Crystal & Symmetry & System & Functional & Average volume per atom [Å^3/atom] \\
\hline
WMo$_3$N$_4$ & P6$_3$mc & at a pressure of 2.5 GPa & r2SCAN & 10.0 \\